Simulation summary

an O vacancy with added 2 H near the interface of SiO2 on the polar faces of 4H-SiC (3.1 Å into the amorphous SiO2 from interface 1, the Si face, (0001), of 4H-SiC against SiO2) was studied in r2SCAN (remark: one site in one model; its depth differs with its charge; the same calculation in HSE06 missed its lab check), where its thermodynamic charge-state transition energy (+2/0) measured from the valence band top of 4H-SiC equals 0.27 eV.